Computed values

[r2SCAN ΔSCF] amorphous HfO2 between TaN(001) electrodes with 4.8 more O per nm², Ta atom (bonded to 5 N at 1.98 to 2.40 Å and 1 O at 2.23 Å; 2.0 Å from the defect's centre; in the electrode's outer plane) at an O vacancy (2.0 Å into the amorphous HfO2 from the electrode's outer plane) in a stack (remark: atoms' shifts narrowly missed their lab check; one small model of the interface; the stack has a lower, rebuilt form; includes a wider rearrangement of the stack; atoms move off their sites; a lower structure may be missing): core-level Ta 4f binding-energy shift (relative to the same atom without the defect) = 0.04 eV